DFT results

r²SCAN predicts that the V_Sc–O complex in AlSc (space group Pm-3m) (2 Al and 3 Sc around the oxygen atom) (remark: rough, from a coarse k-mesh) has a relaxation volume ΔV_rel of -7.1 Å³.

optB88-vdW//r2SCAN+rVV10 gives the reaction Hf(NMe2)4 → C8H23HfN4* + H* (by C-H scission; Hf(NMe2)4 = tetrakis(dimethylamido)hafnium) at a full inhibitor layer of butanal (bound by butanal → C4H7O* + ½ H2; 3.8 per nm²) on clean (0001) facet of Ru (1.57 nm² supercell) (remark: not checked against measurements) an apparent barrier (transition state vs. separated reactants) of 0.42 eV, an ETS − EIS, with the adsorbed state as initial state (IS) of 1.36 eV and a change in transition-state energy due to the inhibitor (inhibited − uninhibited, most favorable site on each) of 3.14 eV.

r2SCAN+rVV10 on rescaled rev-vdW-DF2 geometries predicts that interstitial N in the subsurface of Al-terminated θ-CuAl2(001) (N adlayer at 5.5 at./nm² (4 at./cell), most weakly held atom buried at its energetically preferred site no more than 2.15 Å down, rest of the layer still on the surface) (remark: the same calculation in rev-vdW-DF2 missed its lab check on pure metals; a whole plane shifted sideways, so it may depend on the slab's size) has an energy relative to the adsorbed state N* of 0.91 eV.

LAK on r2SCAN geometries predicts that an O atom (bonded to 1 In, 1 Ga and 1 Zn at 1.83 to 2.05 Å) in amorphous InGaZnO4 (cooled at 3 K/ps) (defect-free, quenched sample 3) (remark: such values missed their lab check; a learned potential made the glass) has a NQCC C_Q for ¹⁷O of 5.52 MHz.

rev-vdW-DF2 predicts that 1,3-cyclohexadiene adsorbed on Mo(321) (chd: 1,3-cyclohexadiene) has a ΔZPE_ads of -0.02 eV, a net Bader charge of the adsorbate of -0.76 e, a work function change upon adsorption at one adsorbate per 1.11 nm² of -0.50 eV and a top harmonic vibrational frequency of the adsorbed species of 3069 cm^-1.

r2SCAN + T-matrix and Boltzmann transport gives Zn on B's site in BN (space group F-43m) (charge +1, 2 unpaired electrons, no free-carrier scattering, 1e20 defects/cm³) (remark: this method missed its lab check on dopants that give free carriers; the defect's scattering is probably a little low; leaves out scattering by the defect's spin or reorientation; rough, as its spin state depends on the k-points; sensitive to a small gap between the defect's levels) a LTC at 300 K with the defect modelled solely by changes in interatomic force constants of 372 W/m·K.

optB88-vdW on rev-vdW-DF2 geometries gives an ordered monolayer of the alcohol C10H5F17O (R-OH → RO* + H*, R = 1H,1H,2H,2H-perfluorodecyl, H* on a surface anion) on clean monoclinic HfO2(-111) (1-molecule cell, 2.29 molecules/nm²) (remark: this kind of calculation missed its lab check; such changes were mostly too negative) a Φ_coated − Φ_uncoated (step in E_vac at zero band bending) of -1.22 eV.

HSE06 ΔSCF on r2SCAN+rVV10 geometries gives an N atom (in C4H13N2Zr; bonded to 2 C and Zr; one of 2 alike) of the adsorbed product of the step O-Zr(NMe2)3* → O-ZrH(NMe2)2* + MeN=CH2 (earlier: Zr(NMe2)4 binds at O-H and loses NMe2 as HNMe2) on α-cristobalite SiO2(101) with 4.9 single silanols per nm² (coverage 0.61 per nm²) (remark: its lab check passed, but had no case like this; the product may have lower forms) an EB(N 1s) (adsorbate-free surface E_vac = 0, calibrated to one experimental line) of 403.04 eV.

rev-vdW-DF2 predicts that Ni(111) with adsorbed CHNH2 has a smallest bond length between C of the adsorbate and Ni of the surface of 1.89 angstrom, a smallest bond length between N of the adsorbate and Ni of the surface of 1.97 angstrom, a length of the C–H bond in the adsorbed state of 1.10 angstrom, a length of the C–N bond in the adsorbed state of 1.47 angstrom and a length of the N–H bond in the adsorbed state of 1.03 angstrom.

HSE06 on r2SCAN geometries predicts that Si3Ge (P-4m2) with In on 4.17% of the Si sites (1.5×10²¹ cm⁻³) (ordered alloy, periodic array of neutral dopants, site beside 2 Si and 2 Ge, at the undoped r2SCAN lattice, site symmetry mm2, no spin-orbit coupling) (remark: not checked against measurements; another form is close in energy, and other methods may prefer it) has a shift of the lowest VBM sublevel (doped − undoped) of 0.261 eV, a weight of the lowest split VBM level in the spectral function of 43 %, a shift of the second-lowest VBM sublevel (doped − undoped) of 0.329 eV and a share of the valence-band-edge spectral weight in the second-lowest split level of 42 %.

HSE06 predicts that an adatom of Bi on free-standing monolayer 1T-PtS2 (remark: such sites, shapes and spins missed their lab check) has a net spin polarization N_↑ − N_↓ in the +2 charge state of 1 μB, a d(Bi–S) to the nearest neighbour at q = +2 of 2.63 angstrom, a height of the Bi atom above the outermost atomic plane (q = +2) of 2.04 angstrom, a net atomic charge of Bi from Bader analysis, charge state +2 of 1.10 e, a net spin polarization N_↑ − N_↓ in the +1 charge state of 2 μB and a d(Bi–S) to the nearest neighbour at q = +1 of 2.58 angstrom.

ωB97M(2)//PBE0-D3(BJ) predicts that the gas-phase reaction PtCpMe3 → PtMe3 + Cp (remark: not checked against measurements; far from the other functionals) has a bond dissociation enthalpy at 298 K of 344.0 kJ mol⁻¹.

rev-vdW-DF2 gives SiH2Cl2 adsorbed on Si-terminated MnP-type RhSi(011) (axes b < a < c) (remark: some starts fell apart, so it may be short-lived) a d_max(Cl-Si) within the adsorbate of 2.06 angstrom and a d_max(Si-H) within the adsorbate of 1.51 angstrom.

HSE06 gives a germanium substitutional on aluminum (GeAl) in Al7BN8 (space group Cm) (chemically ordered alloy, 4b site, 4 N neighbors, mean bond length 1.88 Å) a Ge–N nearest-neighbour bond length for charge +1 of 1.83 angstrom, a Δr(Ge) from the lattice site, q = +1 of 0.01 angstrom, a Ge–N nearest-neighbour bond length for charge -1 of 1.93 angstrom, a Δr(Ge) from the lattice site, q = -1 of 0.23 angstrom, a Ge–N nearest-neighbour bond length for charge -2 of 1.96 angstrom and a Δr(Ge) from the lattice site, q = -2 of 0.27 angstrom.

RPBE at r2SCAN's lattice gives the carbon–magnesium complex (CO–MgGa) in monoclinic gallium oxide (charge +2, at a 6-fold site of Ga and a 3-fold site of O, C1 symmetry, local vibrational mode: the highest of 2, mainly a stretch of O-C) (remark: its lab check passed, but had no case like this) a mode frequency (harmonic) of 1074 cm^-1.

r²SCAN predicts that Mn replacing Cd at the coherent twin interface with (111) twin plane in cadmium telluride (space group F-43m) (rotational twin, charge state 0) (remark: not checked against measurements) has an E_seg at the site nearest the fault plane, negative for binding of -0.001 eV and a Δγ per 1% of sites (dilute random solution estimate) of 0.0 mJ/m².